First-principles data

We ran r2SCAN + Landauer transport on Ta at the Σ9 (114)[1-10] symmetric tilt grain boundary in bcc Mo (substituting for Mo, 4.75 solute atoms per nm²) (remark: this method missed its lab check on pure metals' clean boundaries; may not be converged) and found that its impurity-induced excess boundary resistance (resistance × area) is -0.047 fΩ m², its area-specific resistance is 0.844 fΩ m², its mean electron reflectance is 50.9 % and its Landauer G/A is 0.6033 ×10¹⁵ S/m².
We ran LDA + Landauer transport on the Mn-decorated (10-11)[1-210] symmetric tilt grain boundary in hcp Ru (Ru-site substitution, solute areal density 1.52 nm⁻²) (remark: the same calculation in r2SCAN missed its lab check on pure metals' clean boundaries; the functionals differ widely on the added resistance; what a magnetic solute adds depends strongly on the functional; the functionals differ on the solute's moment; may not be converged; its magnetic state is unsure) and found that its impurity-induced excess boundary resistance (resistance × area) is 0.002 fΩ m², its area-specific resistance is 0.284 fΩ m², its mean electron reflectance is 31.6 % and its Landauer G/A is 1.110 ×10¹⁵ S/m².
When nitrogen at a Σ3 (112)[1-10] symmetrical tilt grain boundary in face-centered cubic copper (interstitial solute, areal density 3.19 nm⁻²) is calculated with LAK + Landauer transport (remark: the same calculation in r2SCAN missed its lab check on pure metals' clean boundaries; may not be converged), the impurity-induced excess boundary resistance (resistance × area) is 0.53 fΩ m², the area-specific resistance is 0.639 fΩ m², the mean electron reflectance is 41.8 % and the Landauer G/A is 0.6542 ×10¹⁵ S/m².